Computed values

Sn in place of one Ru atom 4.2 Å below the Ru(0001) surface / rev-vdW-DF2 / height of the tin atom over the uppermost atoms of the pristine surface: -4.18 Å / off-center displacement of Sn: 0.01 Å / minimum Sn–Ru interatomic distance: 2.73 Å / net charge on tin (Bader partitioning): 0.56 e / maximum displacement of the host atoms: 0.12 Å
Sn substituting for one Si atom at a depth of 1.4 Å in Si-terminated RhSi(011) (MnP structure), b < a < c setting, Sn relaxes off-site / rev-vdW-DF2 / height of the tin atom over the uppermost atoms of the pristine surface: 0.81 Å / off-center displacement of Sn: 2.19 Å / minimum Sn–Rh interatomic distance: 2.64 Å / minimum Sn–Si interatomic distance: 2.71 Å / net charge on tin (Bader partitioning): 0.45 e / maximum displacement of the host atoms: 0.95 Å
substitutional Sn at a site 3.1 Å below the W(100) surface / rev-vdW-DF2 / height of the tin atom over the uppermost atoms of the pristine surface: -3.07 Å / off-center displacement of Sn: 0.01 Å / minimum Sn–W interatomic distance: 2.78 Å / net charge on tin (Bader partitioning): 0.05 e / maximum displacement of the host atoms: 0.09 Å
substitutional Sn at a site 0.7 Å below the Mo(111) surface / rev-vdW-DF2 / height of the tin atom over the uppermost atoms of the pristine surface: -0.21 Å / off-center displacement of Sn: 0.51 Å / minimum Sn–Mo interatomic distance: 2.78 Å / net charge on tin (Bader partitioning): -0.24 e / maximum displacement of the host atoms: 0.20 Å
Al-terminated Al3Ta(110) slab with Sn substituted at one Al site 1.1 Å below the surface / rev-vdW-DF2 / height of the tin atom over the uppermost atoms of the pristine surface: -0.78 Å / off-center displacement of Sn: 0.27 Å / minimum Sn–Ta interatomic distance: 2.77 Å / minimum Sn–Al interatomic distance: 2.78 Å / net charge on tin (Bader partitioning): -0.95 e / maximum displacement of the host atoms: 0.13 Å
substitutional Sn at the Co site 0.9 Å below the Co/Si-terminated CoSi(100) surface, Sn moves off-site on relaxation / rev-vdW-DF2 / height of the tin atom over the uppermost atoms of the pristine surface: 1.39 Å / off-center displacement of Sn: 2.25 Å / minimum Sn–Si interatomic distance: 2.65 Å / minimum Sn–Co interatomic distance: 2.82 Å / net charge on tin (Bader partitioning): 0.33 e / maximum displacement of the host atoms: 0.17 Å
Sn in place of one Al atom 5.8 Å below the Al-terminated RuAl(100) surface / rev-vdW-DF2 / height of the tin atom over the uppermost atoms of the pristine surface: -5.76 Å / off-center displacement of Sn: 0.04 Å / minimum Sn–Ru interatomic distance: 2.64 Å / minimum Sn–Al interatomic distance: 3.02 Å / net charge on tin (Bader partitioning): 0.56 e / maximum displacement of the host atoms: 0.08 Å
one Sn atom replacing one Si atom 0.5 Å under the Si-terminated (112) face of MoSi2 in its tetragonal form / rev-vdW-DF2 / height of the tin atom over the uppermost atoms of the pristine surface: 0.05 Å / off-center displacement of Sn: 0.52 Å / minimum Sn–Si interatomic distance: 2.82 Å / minimum Sn–Mo interatomic distance: 2.86 Å / net charge on tin (Bader partitioning): 0.14 e / maximum displacement of the host atoms: 0.48 Å
one tin atom incorporated on the silicon sublattice in the outermost plane of the silicon-terminated (011) face of PtSi, axes chosen so that b < a < c / rev-vdW-DF2 / height of the tin atom over the uppermost atoms of the pristine surface: 0.56 Å / off-center displacement of Sn: 0.56 Å / minimum Sn–Pt interatomic distance: 2.79 Å / minimum Sn–Si interatomic distance: 3.08 Å / net charge on tin (Bader partitioning): 0.62 e / maximum displacement of the host atoms: 0.09 Å
Sn in place of one Ta atom in the top plane of the Ta(110) surface / rev-vdW-DF2 / height of the tin atom over the uppermost atoms of the pristine surface: 0.37 Å / off-center displacement of Sn: 0.37 Å / minimum Sn–Ta interatomic distance: 3.00 Å / net charge on tin (Bader partitioning): -0.59 e / maximum displacement of the host atoms: 0.12 Å
substitutional Sn at the Ni site 5.0 Å below the Ni/Si-terminated NiSi(010) surface, axes chosen so that b < a < c / rev-vdW-DF2 / height of the tin atom over the uppermost atoms of the pristine surface: -4.85 Å / off-center displacement of Sn: 0.14 Å / minimum Sn–Si interatomic distance: 2.55 Å / minimum Sn–Ni interatomic distance: 2.62 Å / net charge on tin (Bader partitioning): 0.30 e / maximum displacement of the host atoms: 0.43 Å
substitutional Sn at the Al site 2.7 Å below the Al-terminated γ-TiAl(110) surface, (hkl) based on the 4-atom cell / rev-vdW-DF2 / height of the tin atom over the uppermost atoms of the pristine surface: -2.71 Å / off-center displacement of Sn: 0.02 Å / minimum Sn–Al interatomic distance: 2.82 Å / minimum Sn–Ti interatomic distance: 2.89 Å / net charge on tin (Bader partitioning): -1.42 e / maximum displacement of the host atoms: 0.11 Å